When Ti3Te in Pm-3n is calculated with WC, the calculated energy gap is 0.00 eV.